First-principles data

compound & system & method & remark & energy difference from the polar Pca2_1 phase, E − E(Pca2_1) [meV per formula unit] \\
\hline
tetragonal (P42/nmc) HfO2 with Gd on 12.5% of the cation sites and Ta on 12.5% of the cation sites & stress-free, one quasi-random Hf24Gd4Ta4O64 cell & GGA-PBEsol & the same calculation in r2SCAN+rVV10 missed its lab check & 10.3 \\
Ce-doped t-Hf₀.₂₅Zr₀.₇₅O₂ (P42/nmc, 6.25% Ce on cation sites) & zero stress, one Zr₂₃Hf₇Ce₂O₆₄ special quasirandom structure (SQS) & HSE06 on r²SCAN+rVV10 geometries & the same calculation in r2SCAN+rVV10 missed its lab check & 31.9 \\
non-polar orthorhombic (Pbcn) Hf0.5Zr0.5O2 with Sc on 12.5% of the cation sites and Nb on 12.5% of the cation sites & stress-free, one quasi-random Hf12Zr12Sc4Nb4O64 cell & r²SCAN+rVV10 & not checked against measurements & 57.9 \\
antipolar orthorhombic Pbca HfO₂ with an erbium cation fraction of 6.25% and a compensating oxygen-vacancy concentration of 1.56% of O sites & zero stress, one Hf₃₀Er₂O₆₃ special quasirandom structure (SQS) & r²SCAN & not checked against measurements & -12.5 \\
P21/c HfO₂ with 3.12% of the cations replaced by Sn & zero stress, one Hf₃₁SnO₆₄ special quasirandom structure (SQS) & r²SCAN+rVV10 & not checked against measurements & -41.9 \\
Ge-doped antipolar o-ZrO₂ (Pbca) with Ge on 3.12% of cation sites and 1.56% of O sites vacant without charge compensation & zero stress, one Zr₃₁GeO₆₃ special quasirandom structure (SQS) & r²SCAN+rVV10 & not checked against measurements & -6.6 \\
antipolar orthorhombic (Pbca) HfO2 with Al on 12.5% of the cation sites and compensating vacancies on 3.12% of the O sites, with the dopants filling adjacent cation planes in turn, normal to the polar phase's a axis & σ = 0, Hf₂₈Al₄O₆₂ supercell & r²SCAN+rVV10 & not checked against measurements & -0.1 \\
P21/c-phase Hf₀.₅Zr₀.₅O₂ doped with scandium (6.25% of cations), with oxygen vacancies on 1.56% of oxygen sites for charge compensation and on another 3.12% without compensation & zero stress, one Hf₁₅Zr₁₅Sc₂O₆₁ special quasirandom structure (SQS) & r²SCAN & not checked against measurements & -40.9 \\
HfO₂ (Pbcn, SG 60) with manganese at 6.25% of cation sites, charge neutrality being kept by oxygen vacancies at 3.12% of oxygen sites & zero stress, one Hf₃₀Mn₂O₆₂ special quasirandom structure (SQS) & r²SCAN & not checked against measurements & 54.6 \\
P21/c-phase HfO₂ doped with aluminum (6.25% of cations), with oxygen vacancies on 1.56% of oxygen sites for charge compensation and on another 1.56% without compensation & zero stress, one Hf₃₀Al₂O₆₂ special quasirandom structure (SQS) & r²SCAN+rVV10 & not checked against measurements & -21.5 \\
La,Sc-codoped t-Hf₀.₅Zr₀.₅O₂ (P42/nmc) with 3.12% La and 3.12% Sc on the cation sublattice and 1.56% of O sites vacant for charge compensation & zero stress, one Hf₁₅Zr₁₅LaScO₆₃ special quasirandom structure (SQS) & r²SCAN & the same calculation in r2SCAN+rVV10 missed its lab check; the tetragonal cell is distorted, and is tetragonal only on average & 26.0 \\
6.25 cat.% Si-doped HfO₂ in the antipolar o-phase (Pbca) with the dopant atoms progressively filling adjoining cation layers perpendicular to the b direction of the ferroelectric cell & σ = 0, Hf₃₀Si₂O₆₄ supercell & HSE06 on r²SCAN+rVV10 geometries & not checked against measurements & 24.2 \\
monoclinic (P21/c) ZrO2 with Sr on 6.25% of the cation sites and compensating vacancies on 3.12% of the O sites & stress-free, one quasi-random Zr30Sr2O62 cell & GGA-PBEsol & not checked against measurements & -17.2 \\
antipolar orthorhombic (Pbca) Hf0.5Zr0.5O2 with La on 6.25% of the cation sites, Ge on 3.12% of the cation sites and compensating vacancies on 1.56% of the O sites & stress-free, one quasi-random Zr15Hf14La2GeO63 cell & HSE06 on r²SCAN+rVV10 geometries & not checked against measurements & 3.7 \\
tetragonal P42/nmc ZrO₂ with Ca and Mo substituting 3.12% and 3.12% of the cations, respectively & zero stress, one Zr₃₀CaMoO₆₄ special quasirandom structure (SQS) & r²SCAN+rVV10 & this method missed its lab check & 2.7 \\
antipolar Pbca phase of HfO₂ with Lu and Nb substituted on 6.25% and 6.25% of the cation sites, respectively & zero stress, one Hf₂₈Lu₂Nb₂O₆₄ special quasirandom structure (SQS) & LDA & not checked against measurements & -17.3 \\
(Al, Ge)-codoped Hf₀.₅Zr₀.₅O₂ in the antipolar Pbca structure (12.5% and 6.25% cation substitution, respectively, with compensating vacancies at 3.12% of O sites) & zero stress, one Hf₁₃Zr₁₃Al₄Ge₂O₆₂ special quasirandom structure (SQS) & LDA & not checked against measurements; the polar phase is strongly distorted & -11.1 \\
tetragonal (P42/nmc) phase of HfO₂ doped with La on 12.5% of cation sites, with 3.12% of the O sites vacant for charge compensation & zero stress, one Hf₂₈La₄O₆₂ special quasirandom structure (SQS) & HSE06 on r²SCAN+rVV10 geometries & the same calculation in r2SCAN+rVV10 missed its lab check; the tetragonal cell is distorted, and is tetragonal only on average; nearer to cubic than to tetragonal & -15.1 \\
antipolar Pbca phase of ZrO₂ with Ga and Nb substituted on 6.25% and 6.25% of the cation sites, respectively & zero stress, one Zr₂₈Ga₂Nb₂O₆₄ special quasirandom structure (SQS) & r²SCAN & not checked against measurements & 11.3 \\
tetragonal (P42/nmc) ZrO2 with Gd on 12.5% of the cation sites, Ge on 6.25% of the cation sites and compensating vacancies on 3.12% of the O sites & stress-free, one quasi-random Zr26Gd4Ge2O62 cell & GGA-PBEsol & the same calculation in r2SCAN+rVV10 missed its lab check; the polar phase is strongly distorted & -48.7 \\
monoclinic P21/c ZrO₂ co-doped with In (6.25%) and Nb (6.25%) on the cation sublattice & zero stress, one Zr₂₈In₂Nb₂O₆₄ special quasirandom structure (SQS) & LDA & not checked against measurements & -32.1 \\
Ge-doped monoclinic ZrO₂ (P21/c) with 6.25% of cation sites doped and uncompensated O vacancies on 3.12% of O sites & zero stress, one Zr₃₀Ge₂O₆₂ special quasirandom structure (SQS) & r²SCAN+rVV10 & not checked against measurements & -16.8 \\
magnesium-doped Hf₀.₅Zr₀.₅O₂, monoclinic P21/c polymorph, 9.38% cation-site substitution, 4.69% of O sites vacant as compensation & zero stress, one Zr₁₅Hf₁₄Mg₃O₆₁ special quasirandom structure (SQS) & GGA-PBEsol & not checked against measurements & -49.5 \\
P21/c-phase ZrO₂ with 12.5% of cation sites Gd, 6.25% of cation sites Si and 3.12% of O sites vacant to compensate charge & zero stress, one Zr₂₆Gd₄Si₂O₆₂ special quasirandom structure (SQS) & LDA & not checked against measurements; the polar phase is strongly distorted & 10.5 \\